DFT results

Q: What does SOGGA give for Mo5Sn in Cmmm?
A: The E_f is 0.11 eV/atom.